Task: estimate the PBEsol result for MgCd3Te4 (space group Cc).
Answer: density 5.318 g/cm³, mean distance to the nearest neighbour 2.799 Å, lattice constant a 9.154 Å, lattice constant b 15.86 Å, lattice constant c 8.783 Å and β of the conventional cell 121.3 °

Task: estimate the PBE result for VNb₂ScB₄ (space group P1, #1).
Answer: density 6.002 g/cm³ and mean distance to the nearest neighbour 2.092 Å